Computed values

Zr₄CN₃ (#12) by DFT-PBE → volume per atom 12.4 Å³/atom